{"formula": "Sc2Se3", "sg": "Pnma, orthorhombic", "xc": "HSE06 hybrid DFT", "lattice constant a [Å]": 10.55, "b lattice parameter [Å]": 3.772, "unit cell dimension c [Å]": 10.59, "ρ [g/cm^3]": 5.149, "mean NN distance [Å]": 2.748, "min. Se–1NN distance [Å]": 2.743, "measured": "Sc2Se3 (Sc2S3 type, orthorhombic, Fddd): density = 4.55 g/cm³ (298 K)"}